Calculated properties

non-crystalline InGaZnO4, O atom (bonded to 3 In; 3.41 Å from the defect) at interstitial H (charge -1; as H on metal; nearest metals Ga at 1.8 Å, In at 2.0 Å, Zn at 2.3 Å, Ga at 2.9 Å and In at 3.2 Å) | LAK on r2SCAN geometries (remark: such values missed their lab check; a learned potential made the glass; usually not the lowest form at this charge; includes a lasting rearrangement of the glass) | C_Q(¹⁷O): 4.23 MHz
amorphous In-Ga-Zn oxide (In:Ga:Zn = 1:3:6), O atom (bonded to 1 In and 3 Zn; 3.45 Å from the defect) at interstitial H (charge -1; as H on metal; nearest metals Ga at 1.7 Å, Zn at 1.8 Å, Ga at 2.2 Å, Ga at 2.6 Å and In at 3.5 Å) | r²SCAN (remark: such values missed their lab check; a learned potential made the glass; usually not the lowest form at this charge) | C_Q(¹⁷O): 2.72 MHz | quadrupole asymmetry parameter η: 0.27
amorphous In-Ga-O with In:Ga = 1:2, O atom (bonded to 2 In and 1 Ga; 3.87 Å from the defect) at an O vacancy (charge +2; the missing O was bonded to 1 In and 2 Ga; nearest metals In at 1.9 Å, Ga at 2.0 Å, Ga at 2.1 Å, In at 3.3 Å and In at 3.4 Å) | r²SCAN (remark: such values missed their lab check; a learned potential made the glass; includes a lasting rearrangement of the glass) | C_Q(¹⁷O): 5.07 MHz | quadrupole asymmetry parameter η: 0.69
a-InGaZnO (In:Ga:Zn = 1:1:2), O atom (neighbours Zn at 1.92 Å (which has 4 O), In at 2.13 Å (5 O), Ga at 2.16 Å (4 O), In at 2.21 Å (6 O); 2.45 Å from the defect) at an O vacancy (charge 0; the missing O was bonded to 2 Ga and 1 Zn; nearest metals Ga at 1.6 Å, Ga at 1.6 Å, Zn at 2.4 Å, Zn at 3.2 Å and Zn at 3.6 Å) | HSE06 on r2SCAN geometries (remark: such values missed their lab check; a learned potential made the glass) | C_Q(¹⁷O): -2.85 MHz | quadrupole asymmetry parameter η: 0.36
a-InGaZnO (In:Ga:Zn = 4:1:1), O atom (bonded to 2 In and 1 Ga at 1.93 to 2.14 Å), undefected host, quenched structure no. 1 | HSE06 on r2SCAN geometries (remark: such values missed their lab check; a learned potential made the glass) | C_Q(¹⁷O): -3.86 MHz
amorphous In-Ga-Zn oxide (In:Ga:Zn = 3:1:2), O atom (bonded to 2 In and 1 Zn at 1.88 to 2.10 Å), defect-free, quenched sample 2 | HSE06 on r2SCAN geometries (remark: such values missed their lab check; a learned potential made the glass) | C_Q(¹⁷O): 5.18 MHz
amorphous In-Zn-O with In:Zn = 5:1, O atom (bonded to 4 In; 2.85 Å from the defect) at interstitial H (charge -1; as H on metal; nearest metals In at 1.9 Å, In at 1.9 Å, Zn at 2.8 Å, Zn at 2.9 Å and In at 3.1 Å) | LAK on r2SCAN geometries (remark: such values missed their lab check; a learned potential made the glass; usually not the lowest form at this charge; includes a lasting rearrangement of the glass) | C_Q(¹⁷O): 1.43 MHz
non-crystalline In2O3, O atom (bonded to 4 In; 3.30 Å from the defect) at interstitial H (charge -1; as H on metal; nearest metals In at 1.9 Å, In at 1.9 Å, In at 2.6 Å, In at 2.6 Å and In at 3.8 Å) | LAK on r2SCAN geometries (remark: such values missed their lab check; a learned potential made the glass; usually not the lowest form at this charge) | C_Q(¹⁷O): 1.05 MHz